Computed values

r2SCAN+rVV10, averaged at 300 K gives PtS<sub>2</sub> in #186 an average hole effective mass of 1.92 m₀.
DFT (r2SCAN) predicts that Ho3Mg2N4 in R-3m has a ΔE<sub>f</sub> of -1.50 eV/atom.